DFT results

| Compound | Space group | Case | Method | Remark | Result |
|---|---|---|---|---|---|
| W | Im-3m | Rh on W's site | PBEsol | a doubtful electronic state; this method missed its lab check | hydrostatic strain-induced shift in formation energy at ΔV/V = -1.5% -51 meV; hydrostatic strain-induced shift in formation energy at ΔV/V = +1.5% 46 meV; ΔE$_{f}$ at -2% biaxial strain in the (110) plane -106 meV; ΔE$_{f}$ at +2% biaxial strain in the (110) plane 48 meV; formation energy change ΔE$_{form}$ (uniaxial stress ∥ [100], -1% strain) -24 meV; formation energy change ΔE$_{form}$ (uniaxial stress ∥ [100], +1% strain) 5 meV |
| monoclinic ZrO$_{2}$ | - | O–H defect pair (O$_\text{i}$–H$_\text{i}$), in its lowest form at each charge | HSE06 | not checked against measurements | change in defect formation energy at -1.5% volumetric strain under hydrostatic deformation, charge state +1, Fermi level at the VBM 56 meV; change in defect formation energy at +1.5% volumetric strain under hydrostatic deformation, charge state +1, Fermi level at the VBM -78 meV; strain-induced shift in formation energy under -2% in-plane biaxial strain on (001), q = +1, E$_{F}$ = E$_{VBM}$ 103 meV; strain-induced shift in formation energy under +2% in-plane biaxial strain on (001), q = +1, E$_{F}$ = E$_{VBM}$ -95 meV; change in defect formation energy at -1% strain under uniaxial stress along [100], charge state +1, Fermi level at the VBM -28 meV; change in defect formation energy at +1% strain under uniaxial stress along [100], charge state +1, Fermi level at the VBM 24 meV |
| 4H-SiC | P63mc | Mn on Si's site, in its lowest form at each charge | HSE06 | a doubtful electronic state; not checked against measurements | change in defect formation energy at -1.5% volumetric strain under hydrostatic deformation, charge state -1, Fermi level at the VBM 114 meV; change in defect formation energy at +1.5% volumetric strain under hydrostatic deformation, charge state -1, Fermi level at the VBM -114 meV; strain-induced shift in formation energy under -2% in-plane biaxial strain on (001), q = -1, E$_{F}$ = E$_{VBM}$ 136 meV; strain-induced shift in formation energy under +2% in-plane biaxial strain on (001), q = -1, E$_{F}$ = E$_{VBM}$ -524 meV; change in defect formation energy at +1% strain under uniaxial stress along [100], charge state -1, Fermi level at the VBM -132 meV |
| C | Fd$\bar{3}$m, No. 227 | H–B defect pair (H$_\text{i}$–B$_\text{C}$), in its lowest form at each charge | HSE06 | the pair may not be bound | change in defect formation energy at -1.5% volumetric strain under hydrostatic deformation, charge state -2, Fermi level at the VBM 325 meV; change in defect formation energy at +1.5% volumetric strain under hydrostatic deformation, charge state -2, Fermi level at the VBM -321 meV; strain-induced change in formation energy of the defect in charge state -2 with the Fermi level at the valence band maximum, most favourable orientation, (001) biaxial strain of -2% 393 meV; strain-induced shift in formation energy for the lowest-energy defect orientation, uniaxial stress along [110], -1% strain, q = -2, E$_{F}$ = E$_{VBM}$ -49 meV; strain-induced shift in formation energy for the lowest-energy defect orientation, uniaxial stress along [110], +1% strain, q = -2, E$_{F}$ = E$_{VBM}$ -462 meV |
| monoclinic HfO$_{2}$ | P2$_{1}$/c, No. 14 | Co atom occupying a Hf lattice site (Co$_\text{Hf}$), in its lowest form at each charge | HSE06 | the supercell may bias an open shell's anisotropy; not checked against measurements | change in defect formation energy at -1.5% volumetric strain under hydrostatic deformation, charge state -2, Fermi level at the VBM 57 meV; change in defect formation energy at +1.5% volumetric strain under hydrostatic deformation, charge state -2, Fermi level at the VBM -30 meV; strain-induced shift in formation energy under -2% in-plane biaxial strain on (001), q = -2, E$_{F}$ = E$_{VBM}$ 170 meV; strain-induced shift in formation energy under +2% in-plane biaxial strain on (001), q = -2, E$_{F}$ = E$_{VBM}$ -144 meV; change in defect formation energy at -1% strain under uniaxial stress along [100], charge state -2, Fermi level at the VBM 89 meV; change in defect formation energy at +1% strain under uniaxial stress along [100], charge state -2, Fermi level at the VBM -88 meV |
| sapphire (Al$_{2}$O$_{3}$) | - | C atom occupying an O lattice site (C$_\text{O}$), in its lowest form at each charge | HSE06 | the supercell may bias an open shell's anisotropy; not checked against measurements | change in defect formation energy at -1.5% volumetric strain under hydrostatic deformation, charge state -1, Fermi level at the VBM 169 meV; change in defect formation energy at +1.5% volumetric strain under hydrostatic deformation, charge state -1, Fermi level at the VBM -167 meV; strain-induced shift in formation energy under -2% in-plane biaxial strain on (001), q = -1, E$_{F}$ = E$_{VBM}$ 296 meV; strain-induced shift in formation energy under +2% in-plane biaxial strain on (001), q = -1, E$_{F}$ = E$_{VBM}$ -519 meV; strain-induced shift in formation energy for the lowest-energy defect orientation, uniaxial stress along [100], -1% strain, q = -1, E$_{F}$ = E$_{VBM}$ 42 meV; strain-induced shift in formation energy for the lowest-energy defect orientation, uniaxial stress along [100], +1% strain, q = -1, E$_{F}$ = E$_{VBM}$ -109 meV |
| quartz (SiO$_{2}$) | P3$_{2}$21, No. 154 | H–F defect pair (H$_\text{i}$–F$_\text{i}$), in its lowest form at each charge | HSE06 | the pair may not be bound; not checked against measurements | change in defect formation energy at -1.5% volumetric strain under hydrostatic deformation, charge state -2, Fermi level at the VBM 79 meV; change in defect formation energy at +1.5% volumetric strain under hydrostatic deformation, charge state -2, Fermi level at the VBM -78 meV; strain-induced shift in formation energy under -2% in-plane biaxial strain on (001), q = -2, E$_{F}$ = E$_{VBM}$ 192 meV; strain-induced shift in formation energy under +2% in-plane biaxial strain on (001), q = -2, E$_{F}$ = E$_{VBM}$ -173 meV; strain-induced shift in formation energy for the lowest-energy defect orientation, uniaxial stress along [100], -1% strain, q = -2, E$_{F}$ = E$_{VBM}$ 36 meV; strain-induced shift in formation energy for the lowest-energy defect orientation, uniaxial stress along [100], +1% strain, q = -2, E$_{F}$ = E$_{VBM}$ -73 meV |
| c-BN | - | Fe atom occupying a B lattice site (Fe$_\text{B}$), in its lowest form at each charge | HSE06 | not checked against measurements | change in defect formation energy at -1.5% volumetric strain under hydrostatic deformation, charge state 0 391 meV; change in defect formation energy at +1.5% volumetric strain under hydrostatic deformation, charge state 0 -381 meV; formation enthalpy change of the defect in charge state 0 with -2% equibiaxial strain in the (001) plane 800 meV; formation enthalpy change of the defect in charge state 0 with +2% equibiaxial strain in the (001) plane -801 meV; change in defect formation energy at -1% strain under uniaxial stress along [110], charge state 0 200 meV; change in defect formation energy at +1% strain under uniaxial stress along [110], charge state 0 -204 meV |
| rutile GeO2 | P42/mnm | vacancy of Ge next to interstitial H, in its lowest form at each charge | HSE06 | the supercell may bias an open shell's anisotropy; not checked against measurements | change in defect formation energy at -1.5% volumetric strain under hydrostatic deformation, charge state -2, Fermi level at the VBM 138 meV; change in defect formation energy at +1.5% volumetric strain under hydrostatic deformation, charge state -2, Fermi level at the VBM -156 meV; strain-induced shift in formation energy under -2% in-plane biaxial strain on (001), q = -2, E$_{F}$ = E$_{VBM}$ 391 meV; strain-induced shift in formation energy under +2% in-plane biaxial strain on (001), q = -2, E$_{F}$ = E$_{VBM}$ -437 meV; strain-induced shift in formation energy for the lowest-energy defect orientation, uniaxial stress along [100], -1% strain, q = -2, E$_{F}$ = E$_{VBM}$ 58 meV; strain-induced shift in formation energy for the lowest-energy defect orientation, uniaxial stress along [100], +1% strain, q = -2, E$_{F}$ = E$_{VBM}$ -58 meV |
| wurtzite GaN | - | F–F defect pair (F$_\text{i}$–F$_\text{i}$), in its lowest form at each charge | HSE06 | not checked against measurements | change in defect formation energy at -1.5% volumetric strain under hydrostatic deformation, charge state -2, Fermi level at the VBM 332 meV; change in defect formation energy at +1.5% volumetric strain under hydrostatic deformation, charge state -2, Fermi level at the VBM -322 meV; strain-induced shift in formation energy under -2% in-plane biaxial strain on (001), q = -2, E$_{F}$ = E$_{VBM}$ 316 meV; strain-induced shift in formation energy under +2% in-plane biaxial strain on (001), q = -2, E$_{F}$ = E$_{VBM}$ -614 meV; strain-induced shift in formation energy for the lowest-energy defect orientation, uniaxial stress along [100], -1% strain, q = -2, E$_{F}$ = E$_{VBM}$ -32 meV; strain-induced shift in formation energy for the lowest-energy defect orientation, uniaxial stress along [100], +1% strain, q = -2, E$_{F}$ = E$_{VBM}$ -137 meV |
| hexagonal La$_{2}$O$_{3}$ | P$\bar{3}$m1, No. 164 | vacant O site (Va$_\text{O}$), in its lowest form at each charge | HSE06 | not checked against measurements | change in defect formation energy at -1.5% volumetric strain under hydrostatic deformation, charge state 0 77 meV; change in defect formation energy at +1.5% volumetric strain under hydrostatic deformation, charge state 0 -82 meV; formation enthalpy change of the defect in charge state 0 with -2% equibiaxial strain in the (001) plane 111 meV; formation enthalpy change of the defect in charge state 0 with +2% equibiaxial strain in the (001) plane -115 meV; change in defect formation energy at -1% strain under uniaxial stress along [100], charge state 0 11 meV; change in defect formation energy at +1% strain under uniaxial stress along [100], charge state 0 -8 meV |
| Pt | Fm-3m | Mo on Pt's site | PBEsol | this method missed its lab check | hydrostatic strain-induced shift in formation energy at ΔV/V = -1.5% -8 meV; hydrostatic strain-induced shift in formation energy at ΔV/V = +1.5% 8 meV; ΔE$_{f}$ at -2% biaxial strain in the (111) plane 50 meV; ΔE$_{f}$ at +2% biaxial strain in the (111) plane 68 meV; formation energy change ΔE$_{form}$ (uniaxial stress ∥ [100], -1% strain) 1 meV; formation energy change ΔE$_{form}$ (uniaxial stress ∥ [100], +1% strain) 2 meV |
| diamond cubic Si | Fd-3m | Bi on Si's site, in its lowest form at each charge | HSE06 | - | change in defect formation energy at -1.5% volumetric strain under hydrostatic deformation, charge state +1, Fermi level at the VBM 143 meV; change in defect formation energy at +1.5% volumetric strain under hydrostatic deformation, charge state +1, Fermi level at the VBM -138 meV; strain-induced shift in formation energy under -2% in-plane biaxial strain on (001), q = +1, E$_{F}$ = E$_{VBM}$ 332 meV; strain-induced shift in formation energy under +2% in-plane biaxial strain on (001), q = +1, E$_{F}$ = E$_{VBM}$ -66 meV; change in defect formation energy at -1% strain under uniaxial stress along [110], charge state +1, Fermi level at the VBM 129 meV; change in defect formation energy at +1% strain under uniaxial stress along [110], charge state +1, Fermi level at the VBM -16 meV |
| wurtzite AlN | P6$_{3}$mc, No. 186 | H–Li defect pair (H$_\text{i}$–Li$_\text{Al}$), in its lowest form at each charge | HSE06 | the spin is unsure; not checked against measurements | change in defect formation energy at -1.5% volumetric strain under hydrostatic deformation, charge state +1, Fermi level at the VBM 130 meV; change in defect formation energy at +1.5% volumetric strain under hydrostatic deformation, charge state +1, Fermi level at the VBM -136 meV; strain-induced shift in formation energy under -2% in-plane biaxial strain on (001), q = +1, E$_{F}$ = E$_{VBM}$ 16 meV; strain-induced shift in formation energy under +2% in-plane biaxial strain on (001), q = +1, E$_{F}$ = E$_{VBM}$ -85 meV; strain-induced shift in formation energy for the lowest-energy defect orientation, uniaxial stress along [100], -1% strain, q = +1, E$_{F}$ = E$_{VBM}$ -3 meV; strain-induced shift in formation energy for the lowest-energy defect orientation, uniaxial stress along [100], +1% strain, q = +1, E$_{F}$ = E$_{VBM}$ -15 meV |
| fcc Ni | - | Zr substitutional (Zr$_\text{Ni}$) | RPBE | this method missed its lab check | hydrostatic strain-induced shift in formation energy at ΔV/V = -1.5% 170 meV; hydrostatic strain-induced shift in formation energy at ΔV/V = +1.5% -162 meV; ΔE$_{f}$ at -2% biaxial strain in the (111) plane 329 meV; ΔE$_{f}$ at +2% biaxial strain in the (111) plane -300 meV; formation energy change ΔE$_{form}$ (uniaxial stress ∥ [100], -1% strain) 31 meV; formation energy change ΔE$_{form}$ (uniaxial stress ∥ [100], +1% strain) -32 meV |
| wurtzite ZnO | P6$_{3}$mc, No. 186 | Y atom occupying a Zn lattice site (Y$_\text{Zn}$), in its lowest form at each charge | HSE06 | not checked against measurements | change in defect formation energy at -1.5% volumetric strain under hydrostatic deformation, charge state +1, Fermi level at the VBM 153 meV; change in defect formation energy at +1.5% volumetric strain under hydrostatic deformation, charge state +1, Fermi level at the VBM -148 meV; strain-induced shift in formation energy under -2% in-plane biaxial strain on (001), q = +1, E$_{F}$ = E$_{VBM}$ 304 meV; strain-induced shift in formation energy under +2% in-plane biaxial strain on (001), q = +1, E$_{F}$ = E$_{VBM}$ -353 meV; change in defect formation energy at -1% strain under uniaxial stress along [100], charge state +1, Fermi level at the VBM 62 meV; change in defect formation energy at +1% strain under uniaxial stress along [100], charge state +1, Fermi level at the VBM -32 meV |